Simulation summary

compound	symmetry	case	functional	result
RbZnSb	P63/mmc	-	DFT-PBEsol	lowest optical phonon at the zone centre (negative if imaginary) 36.38 cm⁻¹; mean lattice thermal conductivity at 300 K 2.480 W/(m K); lattice thermal conductivity across the c axis at 300 K 3.199 W/(m K); lattice thermal conductivity along the c axis at 300 K 1.042 W/(m K); mean lattice thermal conductivity at 300 K with a single isotope of each element 2.533 W/(m K)
MgZn2Cl6	C2/m	on the lattice of MgCd2Cl6	r2SCAN+D3(BJ)	lowest optical phonon at the zone centre (negative if imaginary) 56.81 cm⁻¹